First-principles data

In the lab, CaO (Fm-3m) shows a formation enthalpy of -635.1 kJ/mol (cubic, 298 K). r2SCAN+rVV10 gives CaO an E_f of -3.3 eV/atom.
As measured, CNI (R3m) has a formation enthalpy of 166.2 kJ/mol (298 K). HSE06+D3 gives CNI [R3m] an E_f of 0.6 eV/atom.